First-principles data

At the DFT-LDA level, Ge2Si3C2 in R3m, No. 160 shows a density of states within about 0.4 eV of the Fermi energy of 0.140 states/eV per atom.

At the GGA-PBEsol level, Rh2GaGe in Fm-3m shows an E_f of -0.52 eV atom⁻¹.

According to r²SCAN, Tl3Sr2BaS3Cl3 in Cm, No. 8 ((001) in-plane biaxial strain of +2%, no out-of-plane cell relaxation) has a calculated bandgap of 2.95 eV.

According to r²SCAN, RhLaAs in P6_3/mmc, No. 194 has a wavenumber of the lowest-lying optical phonon at the Brillouin zone centre (negative if imaginary) of 45.30 cm-1.

At the rev-vdW-DF2 level, CaOCl in C2/m, No. 12 (remark: without LO-TO splitting) shows a highest phonon wavenumber at q = 0 (without LO–TO splitting) of 858 cm-1.

At the MACE-MPA-0+D3(BJ) (machine-learned potential) level, 2H-tungsten diselenide (ε = +1% along [11-20], all other strain components zero) shows a strain-induced change in total energy of 1.207 meV atom⁻¹ and a uniaxial stress (tension positive) of 1.838 GPa.

According to MACE-MPA-0 (machine-learned potential), Pt4RuTa in F-43m, No. 216 has a cell volume per atom of 16.3 Å3/atom.

At the rVV10 level, ordered PtS0.75Se1.25 in P3m1, No. 156 shows a density of states within about 0.4 eV of the Fermi energy of 0.258 states/eV per atom, a G_VRH of 32.69 GPa, an E_Hill of 81.43 GPa, a C11 of 169.9 GPa, a C12 of 54.68 GPa and a C13 of 33.63 GPa.